Simulation summary

* (100) HfF<sub>4</sub> surface, ligand transfer F* + SiCl4 → Cl* + SiFCl3, which hands Cl to a top Hf atom (originally bonded to 6 F; already with 1 Cl in place of as many F), surface area of 1.52 nm² per cell: r2SCAN+rVV10 (remark: this method missed its lab check on barriers) activation energy from the adsorbed state 0.86 eV, ΔE<sub>TS</sub> (relative to the separated reactants) 0.28 eV, barrier for the reverse step, starting from the adsorbed products 0.80 eV, overall energy barrier, desorption included (largest energy rise from any state to any later state) 0.86 eV
* the reaction HCHO* → HCO* + H* on Ru(0001) precovered with 1.9 chd per nm², 1.59 nm² cell, chd: 1,3-cyclohexadiene: r2SCAN+rVV10//rev-vdW-DF2 (remark: the same calculation in rev-vdW-DF2 missed its lab check on clean surfaces' barriers) activation energy (E<sub>a</sub>) relative to the adsorbed reactant state 0.02 eV
* fluorinated (001) surface of monoclinic HfO<sub>2</sub>, with 7.6 bridging F per nm², after adsorbing 1.9 HF per nm², removal of one surface atom as H2O(g), surface area of 1.05 nm² per cell: r2SCAN+rVV10 (remark: not checked against measurements; an upper bound; the starting surface has a lower form) energy cost of removal at the easiest site found, with any ligands abstracted from the surface 2.04 eV
* polar Pca2_1 HfO<sub>2</sub>(001) slab between the (110) faces of two molybdenum electrodes shorted together, 8 cation planes thick, bcc Mo strained to fit the film, abrupt single-domain model, polarization counted from cubic fluorite, with 1 O added for each outermost cation at its top interface, polarized toward the top interface: LDA on r2SCAN+rVV10 geometries (remark: the same calculation in HSE06 missed its lab check) n-type SBH (polarization away from the interface) 1.52 eV, E<sub>C</sub> − E<sub>F</sub> at the interface that the polarisation points towards 1.57 eV, hole barrier Φ<sub>h</sub> at the interface with negative bound polarization charge 2.77 eV, hole injection barrier at the electrode to which the polarization points 2.72 eV
* corundum (Al<sub>2</sub>O<sub>3</sub>), substitutional magnesium impurity at the aluminum site next to a substitutional silicon impurity at the aluminum site, charge +1, spin 1/2, about C1 symmetry, nucleus: Si with 6 O at 1.76 to 1.89 Å, part of the defect, 5.56 Å from the atom with the most spin: HSE06 (remark: the isotropic part lacks core polarization) smallest-magnitude principal value of the ²⁹Si hyperfine tensor 0.11 MHz, intermediate-magnitude principal value of the ²⁹Si hyperfine tensor -0.12 MHz, ²⁹Si A-tensor eigenvalue of greatest magnitude 0.12 MHz
* amorphous Ga2O3, Ga atom (with a share of the trapped electrons; neighbours O at 1.87, 1.96 and 2.02 Å; nearest metal Ga at 2.53 Å; 5.79 Å from the defect) at interstitial H (charge -1; as a hydroxyl; nearest metals Ga at 2.5 Å, Ga at 2.5 Å, Ga at 2.7 Å, Ga at 2.9 Å and Ga at 3.1 Å): LAK on r2SCAN geometries (remark: such values missed their lab check; a learned potential made the glass; metals trap two of the electrons; the sign means little, as η is near 1) quadrupole interaction constant C_Q of the ⁷¹Ga nucleus -24.3 MHz, asymmetry parameter η of the electric field gradient tensor 0.97
* hydroxylated bixbyite Y2O3(111), with 3.1 bridging OH per nm², surface Y atom (bonded to 5 O, and to Cl of the adsorbate; 1.2 Å below the adsorbate-free surface's top heavy atom) beside reacted HfCl4 (split into Cl3Hf (on O and Y) and Cl (on Y)), coverage 0.52 per nm²: r2SCAN ΔSCF on r2SCAN+rVV10 geometries (remark: its lab check passed, but had no case like this; its calibration, in a metal, may not carry over; other products may be lower; less sure for a transition metal in a compound) E<sub>B</sub>(Y 3d5/2) (adsorbate-free surface E<sub>vac</sub> = 0, calibrated to one experimental line) 160.06 eV
* bare β-Si3N4(10-10), surface Si atom (bonded to 4 N; 0.6 Å below the adsorbate-free surface's top heavy atom) beside intact adsorbed aniline, coverage 0.76 per nm²: PBEsol ΔSCF on r2SCAN+rVV10 geometries (remark: its lab check passed, but had no case like this; at best metastable, as a reacted form is lower; a bond of the surface opens) E<sub>B</sub>(Si 2p3/2) (adsorbate-free surface E<sub>vac</sub> = 0, calibrated to one experimental line) 108.24 eV, Si 2p3/2 core-level shift with respect to the substrate line 0.97 eV
* TiSi<sub>2</sub> (Cmcm, no. 63), N bound to the Si vacancy, most stable of the nonequivalent Si vacancy sites, N with 3 Si and 2 Ti neighbors: r2SCAN shortest N-Si interatomic distance 1.83 Å, shortest N-Ti interatomic distance 2.01 Å, distance from N to the nearest occupied ideal Ti lattice site 1.77 Å, distance from N to the nearest Si vacancy 2.3 Å
* CdTe, substitutional indium impurity at the cadmium site next to the hydrogen interstitial, charge 0, C3v symmetry, local vibrational mode: the highest of 3, mainly a stretch of In-H: r2SCAN fraction of the mode's kinetic energy localized on the defect's H atom 0.99, angle between ⟨111⟩ and the displacement of the defect H atom 0 degrees
* ZnInGaO<sub>4</sub> (R3m, no. 160), fluorine interstitial, single-mode RTA at T = 300 K, ordered approximant, net defect charge -1 e, 1×10²⁶ defects/m³, e-ph scattering omitted: r2SCAN + T-matrix and Boltzmann transport (remark: this method missed its lab check on dopants that give free carriers; the defect's scattering is probably a little low; the real, disordered material conducts heat much less well) phonon MFP Λ at κ<sub>cum</sub>/κ<sub>L</sub> = 50% 200 nm
* Ti-substituted Hf<sub>0.25</sub>Zr<sub>0.75</sub>O<sub>2</sub> (monoclinic, P21/c) with a Ti cation fraction of 6.25%, fully relaxed Zr<sub>23</sub>Hf<sub>7</sub>Ti<sub>2</sub>O<sub>64</sub> supercell, one special quasi-random structure: r2SCAN+rVV10 ε<sub>r</sub>^S (static, mean) 20.5, smallest principal value of ε<sub>r</sub>^S (static) 16.2, intermediate principal static κ at fixed strain 21.5, largest principal static dielectric constant at fixed strain 23.6
* interfacial diffusion of C at the Cu(111)/TaN(0001) coincidence interface with Ta-terminated WC-type TaN, 4:3 supercell match, relative rotation 30°, with the strain (-0.6% and -0.6%) applied to TaN: PBEsol (remark: the same calculation in r2SCAN missed its lab check; an idealized interface; some host atoms leave their sites in the lowest form) excess energy of C on an interstitial site over the most favorable C configuration there 0.00 eV
* hexagonal La<sub>2</sub>O<sub>3</sub>, substitutional silicon impurity at the lanthanum site next to the hydrogen interstitial, charge -2, atom: O with 1 Si at 1.72 Å and 3 La at 2.50 to 2.77 Å, 1.7 Å from the defect: HSE06 ΔSCF on r2SCAN geometries (remark: such values missed their lab check) O 1s XPS chemical shift vs. the equivalent site in the defect-free crystal 0.52 eV, O 1s core-level shift with respect to the site-averaged pristine bulk value 0.65 eV
* amorphous multicomponent oxide with In, Ga and Zn cations in a mole ratio of 1:1:2, Ga atom (bonded to 4 O; 3.35 Å from the defect) at an O vacancy (charge 0; the missing O was bonded to 2 In and 1 Ga; nearest metals Ga at 1.5 Å, In at 1.7 Å, In at 2.2 Å, Ga at 3.3 Å and Ga at 3.5 Å): LAK on r2SCAN geometries (remark: such values missed their lab check; a learned potential made the glass) quadrupole interaction constant C_Q of the ⁷¹Ga nucleus 23.9 MHz
* amorphous In-Ga-Zn oxide (In:Ga:Zn = 1:2:1), O atom (bonded to 1 In and 2 Zn; to 1 In, 1 Ga and 2 Zn without the defect; 2.30 Å from the defect) at an O vacancy (charge +2; the missing O was bonded to 1 In, 1 Ga and 1 Zn; nearest metals In at 2.1 Å, Zn at 2.3 Å, Ga at 2.6 Å, Ga at 3.7 Å and Ga at 3.9 Å): HSE06 on r2SCAN geometries (remark: such values missed their lab check; a learned potential made the glass) oxygen-17 quadrupolar coupling C_Q 6.77 MHz
* polar orthorhombic (Pca21) Hf<sub>0.5</sub>Zr<sub>0.5</sub>O<sub>2</sub> with Lu on 6.25% of the cation sites and compensating vacancies on 1.56% of the O sites, (111) layer under equibiaxial strain of 0%, one Hf<sub>15</sub>Zr<sub>15</sub>Lu<sub>2</sub>O<sub>63</sub> special quasi-random cell, domain-wall-free polarization reversal through the tetragonal phase: r2SCAN+rVV10 saddle-point volume per cation site 33.64 Å³, calculated E<sub>g</sub> (at the transition state) 4.2 eV
* gas-phase dissociation As(NH2)(OtBu)2⁺ → As(OtBu)2 + NH2⁺: ωB97M-V//ωB97X-D3(BJ) (remark: not checked against measurements) dissociation energy at 0 K 6.05 eV
* 4H-SiC, substitutional niobium impurity at the silicon site, 4H polytype, charge 0, spin 1/2, on the quasi-cubic site of Si, about C1 symmetry, nucleus: C with 3 Si at 1.86 to 1.87 Å and 1 Nb at 2.12 Å, 2.12 Å from the atom with the most spin: r2SCAN on HSE06 geometries (remark: not fully relaxed) Voronoi spin population of the atom 0.029 electrons
* SiH3(NMe2) adsorbed on α-quartz SiO2(10-10) with 7.6 vicinal silanols per nm², molecularly adsorbed at 0.76 per nm²: ωB97M-V//r2SCAN+rVV10 (remark: the same calculation in r2SCAN+rVV10 missed its lab check) binding energy to the surface (negative if bound) -0.71 eV
* amorphous In-Ga-Zn oxide (In:Ga:Zn = 10:1:1), O atom (bonded to 4 In; 3.48 Å from the defect) at interstitial H (charge -1; as a hydroxyl; nearest metals In at 2.6 Å, In at 2.6 Å, In at 2.7 Å, In at 2.8 Å and In at 3.1 Å): LAK on r2SCAN geometries (remark: such values missed their lab check; a learned potential made the glass; it may ionize in a larger cell; metals trap two of the electrons, and in HSE06 such forms are almost never as stable as charge +1) oxygen-17 quadrupolar coupling C_Q 1.57 MHz
* CoSi (P213), S migration by the interstitial mechanism, at the highest saddle for diffusion in three dimensions, S next to 3 Co and 3 Si: r2SCAN lower vibrational energy ħω of S perpendicular to the migration path (host atoms fixed) 54 meV, higher S vibrational frequency ħω normal to the jump path in a rigid host lattice 61 meV
* Ge, substitutional indium dopant next to a substitutional sulfur dopant, most stable configuration of each charge state: HSE06 relaxation volume in charge state -1 with the Fermi level at the valence band maximum 12.3 Å³, charge-state -1 relaxation volume, Fermi level pinned to the conduction band edge 4.2 Å³, lowest (most negative or least positive) strain derivative of the formation energy among defect orientations, (001) biaxial tension, charge state -1, Fermi level at the valence band maximum -92 meV/%, biaxial strain coefficient of the defect formation energy ((001) plane, tensile positive), highest value over all orientations, charge state -1, Fermi energy at the valence-band edge -32 meV/%, strain sensitivity of the defect formation energy under [110] uniaxial tensile stress, signed minimum over orientations (q = -1, Fermi level at VBM) -95 meV/%, max. dE_f/dε over orientations (uniaxial stress ∥ [110], tensile ε > 0, q = -1, E<sub>F</sub> = E<sub>VBM</sub>) 4 meV/%
* the reaction AlH2(CH3)* → AlH(CH3)* + H* on Al-terminated NiAl(100): rev-vdW-DF2 d(Al–H) at the transition state for the bond being cleaved 3.11 Å, rigid-slab imaginary frequency at the first-order saddle point, given as a positive number 400 1/cm, net Bader charge of the adsorbate at the transition state -1.15 e, ZPVE correction to the forward barrier height -0.07 eV